First-principles data

compound	symmetry	functional	result	experiment
Ga3AlSb4	P-43m, No. 215	r2SCAN+rVV10	density 5.24 g/cc; E_compound − E_competing phases 2 meV per atom; cohesive energy per atom 3.21 eV atom⁻¹	-
GaAlSb2	R3m	r2SCAN+rVV10	density 4.90 g/cc; E_compound − E_competing phases 3 meV per atom; cohesive energy per atom 3.31 eV atom⁻¹	-
NaTa3N5	Cmcm, No. 63	DFT-r2SCAN	density 9.98 g/cc; E_compound − E_competing phases 42 meV per atom; cohesive energy per atom 6.60 eV atom⁻¹; density of states at the Fermi energy 0.26 per eV per atom	-
SrCaMgP2	Cmc21, No. 36	r2SCAN+rVV10	density 2.89 g/cc; E_compound − E_competing phases -20 meV per atom; cohesive energy per atom 3.89 eV atom⁻¹	-
Li4Sn3V5O16	P1, No. 1	r2SCAN+U+rVV10	density 4.96 g/cc; E_compound − E_competing phases 65 meV per atom	-
V3Te2	I4/mmm, No. 139	r2SCAN+rVV10	density 6.83 g/cc; E_compound − E_competing phases 247 meV per atom; cohesive energy per atom 4.22 eV atom⁻¹; density of states at the Fermi energy 0.42 per eV per atom	-
Fe4CoGa	P4/mmm	DFT-r2SCAN	density 8.17 g/cc; E_compound − E_competing phases 80 meV per atom; cohesive energy per atom 4.45 eV atom⁻¹; density of states at the Fermi energy 0.54 per eV per atom	-
Mo2MnB2	P4/mbm, No. 127	DFT-r2SCAN	density 8.36 g/cc; E_compound − E_competing phases -64 meV per atom; cohesive energy per atom 5.87 eV atom⁻¹; density of states at the Fermi energy 0.33 per eV per atom	-
NiGeP	P21/c, No. 14	DFT-r2SCAN	density 6.23 g/cc; E_compound − E_competing phases 47 meV per atom; cohesive energy per atom 4.25 eV atom⁻¹; density of states at the Fermi energy 0.13 per eV per atom	-
Ag2MnSiSe4	Pc	DFT-r2SCAN	density 5.13 g/cc; E_compound − E_competing phases 4 meV per atom; cohesive energy per atom 3.46 eV atom⁻¹	-
In2Te2S	R3m, No. 160	r2SCAN+rVV10	density 5.52 g/cc; E_compound − E_competing phases 47 meV per atom; cohesive energy per atom 3.17 eV atom⁻¹	-
LiNiSnO4	Imma, No. 74	r2SCAN+U	density 5.36 g/cc; E_compound − E_competing phases 40 meV per atom	-
C15 HfZn2	Fd-3m	DFT-r2SCAN	density 10.62 g/cc; E_compound − E_competing phases -45 meV per atom; cohesive energy per atom 3.39 eV atom⁻¹; density of states at the Fermi energy 0.45 per eV per atom	-
BaHg	Pm-3m, No. 221	optB86b-vdW	density 8.02 g/cc; E_compound − E_competing phases -64 meV per atom; density of states at the Fermi energy 0.69 per eV per atom	-
Ta4Fe4Si7	I4/mmm	DFT-r2SCAN	density 9.69 g/cc; E_compound − E_competing phases -8 meV per atom; cohesive energy per atom 6.02 eV atom⁻¹; density of states at the Fermi energy 0.45 per eV per atom	-
Sc3S4	I4/mmm, No. 139	DFT-r2SCAN	density 3.17 g/cc; E_compound − E_competing phases 49 meV per atom; cohesive energy per atom 5.57 eV atom⁻¹; density of states at the Fermi energy 0.26 per eV per atom	-
chalcopyrite CdSnAs2	I-42d	DFT-r2SCAN	density 5.58 g/cc; E_compound − E_competing phases -63 meV per atom; cohesive energy per atom 2.72 eV atom⁻¹; density of states at the Fermi energy 0.00 per eV per atom	density = 5.72 g/cm³ (chalcopyrite)
Nd2Os2Ga	Immm, No. 71	DFT-r2SCAN	density 11.17 g/cc; E_compound − E_competing phases 69 meV per atom; density of states at the Fermi energy 0.82 per eV per atom	-
Cr2SiO4	Fddd, No. 70	r2SCAN+U	density 4.23 g/cc; E_compound − E_competing phases 90 meV per atom	-
Mn2In2O7	Fd-3m	r2SCAN+U	density 6.50 g/cc; E_compound − E_competing phases -26 meV per atom	-
alpha-cristobalite GeO2	P41212, No. 92	DFT-r2SCAN	density 3.94 g/cc; E_compound − E_competing phases 72 meV per atom; cohesive energy per atom 4.93 eV atom⁻¹	GeO2 (phase not stated): cohesive energy = 5.01 eV per atom (heats of formation); GeO2 (tetragonal, P42/mnm): density = 6.239 g/cm³ (298 K)
YZr2N	Cmmm, No. 65	DFT-r2SCAN	density 5.95 g/cc; E_compound − E_competing phases 84 meV per atom; cohesive energy per atom 6.02 eV atom⁻¹; density of states at the Fermi energy 0.84 per eV per atom	-
Ga2Si2O7	P21/c	DFT-r2SCAN	density 4.24 g/cc; E_compound − E_competing phases 32 meV per atom; cohesive energy per atom 5.74 eV atom⁻¹	-
B3 BeTe	-	SCAN	density 5.04 g/cc	density = 5.09 g/cm³ (zincblende, calculated density)